Calculated properties

crystal & space group & theory & DOS(EF) [per eV per atom] \\
\hline
MgMnRh4Ga2 & P4/mmm & r²SCAN & 0.41 \\
Y6AgS4 & Cmcm & r²SCAN & 0.50 \\
Co4YSi & #187 & r²SCAN & 0.58 \\
SnNi2Te2 & #194 & r2SCAN+rVV10 & 0.61 \\
Ir4LaSr & #216 & r²SCAN & 1.05 \\
GaV4C3 & #194 & r²SCAN & 0.36 \\
Pt5Ge & C2/m & r²SCAN & 0.66 \\
Sn4Zn3AgBa2 & #115 & r²SCAN & 0.28 \\
LaIrSb & I41md & r2SCAN+rVV10 & 0.45 \\
Mn3ZnCN & P-3m1 & r²SCAN & 0.32 \\
LiZr5P6 & C2/m & r²SCAN & 0.33 \\
BiCu2Y2 & #127 & r²SCAN & 0.43 \\
Hf3N2 & #160 & r²SCAN & 0.48 \\
UBaLiTe3 & #63 & r2SCAN+rVV10 & 0.038 \\
Ba4As3 & #220 & r2SCAN+rVV10 & 1.16 \\
antiperovskite AlHo3C & - & r²SCAN & 0.10 \\
Co2TaZr & #38 & r²SCAN & 0.73 \\
Sn3Pd & #64 & r²SCAN & 0.38 \\
BiIr2Ca5 & #140 & r²SCAN & 0.40 \\
Zn2Ni3 & #166 & r²SCAN & 0.65 \\
Ti3Nb3Sb2 & Pmm2 & r²SCAN & 1.16 \\
IrCaSi2 & #63 & r²SCAN & 0.39 \\
Mo2RhIr5 & Amm2 & r²SCAN & 0.58 \\
Sc4MgSnC2 & P-6m2 & r²SCAN & 0.37 \\